Simulation summary

Compound; System; Theory; Remark; Core-level C 1s binding-energy shift (relative to C bonded to O and Co in gaseous CCTBA) [eV]
a-SiO2 (4.1 OH/nm²); "C atom (in a molecule with no bond to the surface; bonded to O and Co; one of 6 alike) of intact adsorbed dicobalt hexacarbonyl tert-butylacetylene, surface coverage 0.69 nm⁻²"; HSE06 ΔSCF on r2SCAN+rVV10 geometries; "not checked against measurements; one small patch, and a learned potential made the glass; the surface is metastable, as it has a lower form; less sure, as electrons probably drifted into a level that the hole pulls down"; -0.49